Calculated properties

Crystal  Space group  System  Theory  Remark  Result
tetragonal La₂Rh₄GaSn₃  P-4m2  neutral rhodium monovacancy (VRh) (site 2 of 3), pure-element reservoirs, 30-atom supercell  hybrid DFT (HSE06)  doubtful: it includes the strain energy of another functional's geometry  formation energy 1.4 eV
Ca5MgS6  C2/m  neutral Ca vacancy (site 1 of 3), 36-atom cell, from the pure elements  SevenNet-0 (machine-learned potential)  -  formation energy 5.8 eV
cubic MnFe₂Ga  Fm-3m  (110)-oriented surface, 4.0-Å-thick slab  MACE-MPA-0 (machine-learned potential)  not the ground state  surface energy 1.7 J/m2
trigonal Ca₂SnTe₃  P-3m1  (11-20)-oriented surface, 4.5-Å-thick slab  DFT-LDA  -  electron affinity 3.1 eV